DFT results

optB86b-vdW run on bilayer of α-In2Se3-type In2S3 (fourfold side up) on α-In2Se3-type In2S3 (fourfold side down) midway between AbBcA BaCcB and AbBcA CbAaC stacking, anion sites in capitals, lowest plane first, at a biaxial strain of -2% (remark: not checked against measurements; a layer's own planes slip at some shifts, so it may keep its form only by symmetry) finished: stacking energy with respect to AbBcA BaCcB = 19.29 meV per unit cell, van der Waals gap (distance between facing atomic planes) = 3.080 Å